compound, case, theory, remark, result
adsorbed Al cluster of size n = 2 on Cu(111), "most favorable adsorption geometry found, cluster unreacted with the surface", RPBE, the same calculation in r2SCAN+rVV10 missed its lab check, binding energy per atom relative to isolated adatoms (positive = bound) 0.16 eV; energy to remove one atom from the cluster as an isolated adatom 0.33 eV; formation energy per atom relative to the bulk metal 0.36 eV; average energy per atom needed to remove all atoms of the cluster from the surface to vacuum as free atoms 2.80 eV
Mo_6 cluster on monolayer MoS2, "most favorable adsorption geometry found, cluster unreacted with the surface", r2SCAN+rVV10, this method missed its lab check, "binding energy per atom relative to isolated adatoms (positive = bound) 2.28 eV; formation energy per atom relative to the bulk metal 2.55 eV; average energy per atom needed to remove all atoms of the cluster from the surface to vacuum as free atoms 3.44 eV; E_3 + E_3 − E_N (adsorbed clusters, N the total number of atoms) 5.25 eV"
4-atom Ni cluster on TiN(111) terminated by a complete NH layer at the positions of the next N layer, "most favorable adsorption geometry found, cluster unreacted with the surface", RPBE, the same calculation in r2SCAN+rVV10 missed its lab check; an idealized termination, binding energy per atom relative to isolated adatoms (positive = bound) 0.27 eV; energy to remove one atom from the cluster as an isolated adatom -0.18 eV; formation energy per atom relative to the bulk metal 1.54 eV; average energy per atom needed to remove all atoms of the cluster from the surface to vacuum as free atoms 2.59 eV
adsorbed Ti cluster of size n = 2 on Ir(111), "most favorable adsorption geometry found, cluster unreacted with the surface", PBEsol, the same calculation in r2SCAN+rVV10 missed its lab check, binding energy per atom relative to isolated adatoms (positive = bound) -0.22 eV; energy to remove one atom from the cluster as an isolated adatom -0.43 eV; formation energy per atom relative to the bulk metal -1.14 eV; average energy per atom needed to remove all atoms of the cluster from the surface to vacuum as free atoms 6.97 eV
cluster of 6 Ag atoms on adsorbate-free Si(100) in the p(2×2) buckled-dimer reconstruction, "most favorable adsorption geometry found, cluster unreacted with the surface", rev-vdW-DF2, the same calculation in r2SCAN+rVV10 missed its lab check; may include a change of the surface itself, binding energy per atom relative to isolated adatoms (positive = bound) 0.23 eV; energy to remove one atom from the cluster as an isolated adatom 0.29 eV
a 5-atom Ru cluster on bare GaN(10-10), "lowest form found, unreacted with the surface", PBEsol, "the same calculation in r2SCAN+rVV10 missed its lab check; a larger cell may hold a lower, longer shape", "binding energy per atom relative to isolated adatoms (positive = bound) 1.85 eV; energy to remove one atom from the cluster as an isolated adatom 2.65 eV; formation energy per atom relative to the bulk metal 2.26 eV; average energy per atom needed to remove all atoms of the cluster from the surface to vacuum as free atoms 5.51 eV; E_3 + E_2 − E_N (adsorbed clusters, N the total number of atoms) 3.31 eV"
"adsorbed Ta 3-mer on O-modified Ru(0001) (2×2 adlayer, θ = 1/4, hcp threefold sites)", "lowest-energy configuration found, surface reaction allowed", PBEsol, "the same calculation in r2SCAN+rVV10 missed its lab check; it reacts with the surface, and a lower structure may well be missing", binding energy per atom relative to isolated adatoms (positive = bound) 1.32 eV; formation energy per atom relative to the bulk metal -1.50 eV; average energy per atom needed to remove all atoms of the cluster from the surface to vacuum as free atoms 10.43 eV
Pt_4 cluster on monolayer WS2, "most favorable adsorption geometry found, cluster unreacted with the surface", PBEsol, the same calculation in r2SCAN+rVV10 missed its lab check, "binding energy per atom relative to isolated adatoms (positive = bound) 0.91 eV; energy to remove one atom from the cluster as an isolated adatom 1.98 eV; formation energy per atom relative to the bulk metal 2.17 eV; E_2 + E_2 − E_N (adsorbed clusters, N the total number of atoms) 3.02 eV"
a 5-atom Ni cluster on monolayer 1T-HfS2, "lowest form found, unreacted with the surface", PBEsol, the same calculation in r2SCAN+rVV10 missed its lab check; rests on an intact structure that is metastable against reacting with the surface, "binding energy per atom relative to isolated adatoms (positive = bound) -0.41 eV; energy to remove one atom from the cluster as an isolated adatom -0.46 eV; formation energy per atom relative to the bulk metal 0.62 eV; average energy per atom needed to remove all atoms of the cluster from the surface to vacuum as free atoms 4.83 eV; E_3 + E_2 − E_N (adsorbed clusters, N the total number of atoms) -0.05 eV"
6-atom molybdenum cluster on the bare (110) surface of rutile TiO2, "most favorable adsorption geometry found, cluster unreacted with the surface", r2SCAN+rVV10, this method missed its lab check; depends on the slab's thickness, "binding energy per atom relative to isolated adatoms (positive = bound) 1.58 eV; formation energy per atom relative to the bulk metal 1.98 eV; average energy per atom needed to remove all atoms of the cluster from the surface to vacuum as free atoms 4.01 eV; E_4 + E_2 − E_N (adsorbed clusters, N the total number of atoms) 2.45 eV; E_3 + E_3 − E_N (adsorbed clusters, N the total number of atoms) 3.52 eV"
Ni_2 cluster on α-cristobalite SiO2(101) functionalized with F at 4.9 per nm², "most favorable adsorption geometry found, cluster unreacted with the surface", HSE06+D3(BJ)//r2SCAN+rVV10, the same calculation in r2SCAN+rVV10 missed its lab check; an atom lies within the surface; includes the cost of raising sunken adatoms to the surface; rests on an intact structure that is metastable against reacting with the surface; the program warned about an electronic state; the flat form isn't level, binding energy per atom relative to isolated adatoms (positive = bound) 1.02 eV; energy to remove one atom from the cluster as an isolated adatom 2.04 eV
"Ru_2/θ-TaN(0001):NH (1 ML, on the next N sites)", "most favorable adsorption geometry found, cluster unreacted with the surface", RPBE, the same calculation in r2SCAN+rVV10 missed its lab check; rests on an intact structure that is metastable against reacting with the surface; an idealized termination, binding energy per atom relative to isolated adatoms (positive = bound) 0.58 eV; energy to remove one atom from the cluster as an isolated adatom 1.16 eV; formation energy per atom relative to the bulk metal 3.58 eV; average energy per atom needed to remove all atoms of the cluster from the surface to vacuum as free atoms 2.39 eV
Nb_3 cluster on monolayer WSe2, "most favorable adsorption geometry found, cluster unreacted with the surface", PBEsol, the same calculation in r2SCAN+rVV10 missed its lab check; a cluster changed between flat and heaped in this method, binding energy per atom relative to isolated adatoms (positive = bound) 2.18 eV; energy to remove one atom from the cluster as an isolated adatom 3.89 eV; formation energy per atom relative to the bulk metal 3.27 eV
adsorbed Ir cluster of size n = 2 on Al(111), "lowest-energy configuration found, surface reaction allowed", r2SCAN+rVV10, "this method missed its lab check; it reacts with the surface, and a lower structure may well be missing", binding energy per atom relative to isolated adatoms (positive = bound) 0.36 eV; formation energy per atom relative to the bulk metal 0.50 eV; average energy per atom needed to remove all atoms of the cluster from the surface to vacuum as free atoms 7.08 eV
Ir_5 cluster on α-Al2O3(0001) hydroxylated with 15.3 bridging OH per nm², "most favorable adsorption geometry found, cluster unreacted with the surface", rev-vdW-DF2, the same calculation in r2SCAN+rVV10 missed its lab check, "binding energy per atom relative to isolated adatoms (positive = bound) 2.87 eV; energy to remove one atom from the cluster as an isolated adatom 3.36 eV; formation energy per atom relative to the bulk metal 3.26 eV; average energy per atom needed to remove all atoms of the cluster from the surface to vacuum as free atoms 4.45 eV; E_3 + E_2 − E_N (adsorbed clusters, N the total number of atoms) 4.23 eV"
adsorbed Mo cluster of size n = 4 on Pt(111), "most favorable adsorption geometry found, cluster unreacted with the surface", RPBE, the same calculation in r2SCAN+rVV10 missed its lab check, "binding energy per atom relative to isolated adatoms (positive = bound) 0.42 eV; energy to remove one atom from the cluster as an isolated adatom 0.52 eV; formation energy per atom relative to the bulk metal 0.93 eV; average energy per atom needed to remove all atoms of the cluster from the surface to vacuum as free atoms 4.72 eV; E_2 + E_2 − E_N (adsorbed clusters, N the total number of atoms) 1.22 eV"